Computed values

| Formula | Space group | Functional | Result |
|---|---|---|---|
| Cs₅KCd₂O₄(NO₃)₂ | P1̄, no. 2 | hybrid DFT (HSE06) | calculated least direct gap 2.40 eV; calculated band gap with spin-orbit coupling 2.40 eV |
| NaRa₄B₃N₆ | Im3̄m, no. 229 | r2SCAN, harmonic | lowest optical phonon at Γ (negative if imaginary) by r2SCAN 35 cm⁻¹; highest phonon at Γ without the LO shift by r2SCAN 1635 cm⁻¹; lowest phonon among the waves that double the cell (negative if imaginary) by r2SCAN 6 cm⁻¹; most imaginary phonon (negative, or 0 if there is none) by r2SCAN 0 cm⁻¹; top of the phonon spectrum by r2SCAN 1683 cm⁻¹; mean phonon frequency by r2SCAN 380 cm⁻¹ |